Computed values

MnNi2AuN in P4/mmm by r2SCAN => volume-normalised absorption cross-section of a small spherical particle in water over 400–700 nm 15 μm²/μm³, volume-normalised absorption cross-section of a small spherical particle in water over 700–1350 nm 5.5 μm²/μm³
MgNi₁₄Ti in P4/mmm, #123 by r2SCAN => ρλ figure of merit along the worst transport axis 15.8 ×10⁻¹⁶ Ω m², current spin polarisation P 49 %
O₉P₃V in P2₁2₁2₁, #19 by r²SCAN+U => electron density-of-states effective mass 8.6 mₑ, effective DOS N_c (T = 300 K) 6.3e+20 per cm³, CB1–CB2 separation within the CBM spin channel 0.00 eV, separation between the spin-up and spin-down conduction band minima 1.28 eV, hole effective mass 25 mₑ, m_h* (DOS) 10 mₑ
Pb2Mg(BO3)2 in C2/m by r²SCAN shifted to the HSE06 gap + SOC => index of refraction at 589 nm almost perpendicular to the ab-plane 2.13, RI at 589 nm (along b) 2.28, index of refraction at 8° to the a-axis for a wavelength of 589 nm 2.34
Ba₃MnO₉Ta₂ in P3̄m1, #164 by HSE06 => largest sphere-integrated Mn moment magnitude 4.26 μB
AlCu₃Ga₄La₂ in P4̄m2, #115 by r2SCAN => real dielectric function ε_1(633 nm) -1.6, ε″(633 nm) 19
CaB2O4 in Cc by r²SCAN + SOC => VB spin splitting 0.00 meV, spin splitting of the conduction band 0.00 meV
Al₄AuPdSr₂ in Amm2, #38 by r2SCAN => density of states at the Fermi level 0.42 per eV per atom
BaGa₂O₇Sb₂ in R32, #155 by r2SCAN => absolute value of the nuclear quadrupole coupling constant of gallium 5.00 MHz, position of the highest-frequency peak in the gallium NQR spectrum 2.50 MHz, EFG V_zz (Sb) -34.1 ×10²¹ V/m², EFG asymmetry (Sb) 0.00, absolute value of the nuclear quadrupole coupling constant of antimony 448 MHz, position of the highest-frequency peak in the antimony NQR spectrum 134 MHz
ordered NiIn₀.₅Ga₀.₅ in P6₃/mmc, #194 by r2SCAN => average QTAIM charge of Ni -0.39 e, average QTAIM charge of In 0.52 e, average QTAIM charge of Ga 0.26 e
Au₂CuSn₄ in C2/m, #12 by r2SCAN => ⟨V_Bader⟩(Cu) 14.6 Å^3, ⟨V_Bader⟩(Au) 24.7 Å^3, ⟨V_Bader⟩(Sn) 23.7 Å^3
BrCaGaO₂ in C2/m, #12 by r2SCAN => average QTAIM charge of Ca 1.59 e, average QTAIM charge of Ga 1.94 e, average QTAIM charge of O -1.37 e, average QTAIM charge of Br -0.80 e